V_Si near the interface in SiO2/4H-SiC model 4, with SiO2 on both polar faces, SiC side of interface 2 between C-face 4H-SiC(000-1) and SiO2, depth 6.4 Å, site with bonds to 4 C by HSE06 hybrid DFT (remark: one site in one model) => net spin moment, q = -3 1 Bohr magnetons, R_min(C-C) across the vacancy (charge -3) 3.30 Å, Hirshfeld spin population of the most spin-polarized atom, C, charge state -3 0.55 Bohr magnetons
Ge dangling bond (backed by two Si and one Ge) with added OH near the interface of SiO2 on relaxed Si0.75Ge0.25(001), distance from interface 1 into the Si0.75Ge0.25: 0.9 Å by HSE06 hybrid DFT (remark: one site in one model) => net spin moment, q = 0 0.00 Bohr magnetons
H_i near the a-SiO2/1L-MoS2 interface, monolayer MoS2, 0.4 Å from interface 2, O CN = 1 at q = +1, S CN = 1 at q = -1 by HSE06+D3(BJ) (remark: one site in one model) => net spin moment, q = -1 0.00 Bohr magnetons, nearest-neighbor distance of the H atom, to S, charge state -1 1.393 Å, IAO atomic charge of H for the defect in charge state -1 0.02 e
O interstitial near the amorphous HfO2/amorphous In2O3 interface, charge-dependent bonding (+2: 2 Hf + 1 O, -2: 3 Hf), 2.5 Å within a-HfO2 from interface 1 by HSE06 hybrid DFT (remark: one site in one model) => net spin moment, q = 0 0.00 Bohr magnetons, shortest bond length of the O atom, to O, charge state 0 1.457 Å, IAO atomic charge of O for the defect in charge state 0 -0.36 e
Si on Hf's site near the interface of monoclinic HfO2(001) on amorphous SiO2, 1.3 Å into the monoclinic HfO2 from interface 1, at a site bonded to 7 O by HSE06 hybrid DFT (remark: one site in one model) => net spin moment, q = +1 1 Bohr magnetons, nearest-neighbor distance of the Si atom, to O, charge state +1 1.681 Å, IAO atomic charge of Si for the defect in charge state +1 1.69 e, Hirshfeld spin population of the most spin-polarized atom, O, charge state +1 0.49 Bohr magnetons
near-interface Ga dangling bond (three N neighbours) with an extra F, Si3N4 on polar-face Al0.25Ga0.75N, interface 1: metal-face Al0.25Ga0.75N(0001)/Si3N4, 0.6 Å into Al0.25Ga0.75N by HSE06 hybrid DFT (remark: one site in one model; the passivant also bonds to other atoms) => net spin moment, q = +2 0.00 Bohr magnetons, nearest-neighbor distance of the F atom, to Si, charge state +2 1.669 Å, IAO atomic charge of F for the defect in charge state +2 -0.47 e
free-standing 1H-WSe2 monolayer with one top-face Se monovacancy and a single C atom on the sheet, final site for approach from below by r2SCAN+rVV10 (remark: bonds of the sheet break open) => net spin magnetic moment μs 0.00 Bohr magnetons